Computed values

Ga₇P₂Bi₄Sb [R3m] by r²SCAN → atomic volume 28.0 Å3/atom
InAl₆Sb₃As₄ [C2/m] by HSEsol → atomic volume 20.5 Å3/atom
Nb₃MoCN₂ [Imm2] by HSE06 → atomic volume 11.6 Å3/atom
PdAlTe₄ [C2/m], biaxially strained by -0.8% in the (001) plane by PET-OMAD-S (machine-learned potential) → atomic volume 24.9 Å3/atom
Ba2PoTe [P4/mmm] by PET-MAD-S 1.6 (machine-learned potential) → atomic volume 44.7 Å3/atom
Ag4S3O3 [P1], +2% biaxial strain in the (100) plane by PBEsol → atomic volume 16.2 Å3/atom
Ti₂PtIn [P4/mmm] by SevenNet-l3i5 (machine-learned potential) → atomic volume 17.5 Å3/atom
Sc₂PBi [P6₃/mmc] by MACE-MPA-0 (machine-learned potential) → atomic volume 22.4 Å3/atom
Y3RuNi2 [P4/mmm] by SevenNet-0 (machine-learned potential) → atomic volume 19.7 Å3/atom
TaAl4 [I4/m] by PBEsol → atomic volume 16.0 Å3/atom
BaSr₅SSe₃Te₂ [Cm], -1.6% [100] uniaxial strain by SOGGA → atomic volume 31.6 Å3/atom
iridium monoboride [Cmcm] by vdW-DF-cx → atomic volume 10.4 Å3/atom